DFT results

Q: What does DFT (r2SCAN) give for a 2D slab of WReS4 (remark: doubtful: it includes the strain energy of another functional's geometry)?
A: The ΔHf is -0.70 eV per atom.

Task: estimate the MACE-MPA-0 (machine-learned potential) result for Ta2NbC2Si (space group I4mm).
Answer: ΔHf -0.32 eV per atom